Calculated properties

At the r2SCAN level, orthorhombic CeRh2Si (No. 63) shows a plasma frequency of 2.51 eV, a rms Fermi velocity of 1.96 ×10⁵ m/s, a resistivity times mean free path of 21.7 ×10⁻¹⁶ Ω m², a lowest plasma frequency of 2.07 eV, a highest plasma frequency of 2.83 eV and a resistivity times mean free path along best axis of 18.8 ×10⁻¹⁶ Ω m².